First-principles data

Formula & Functional & Remark & Adsorption energy from the free atom (negative if bound) [eV] \\
\hline
isolated Ag adatom on Cu(111) under 1.5% biaxial compressive strain & r²SCAN+rVV10 & this method missed its lab check on metal adatoms & -2.715 \\
a single Nb adatom on Ta(110) & DFT-PBEsol & the same calculation in r2SCAN+rVV10 missed its lab check on metal adatoms; functionals disagree on its spin & -6.549 \\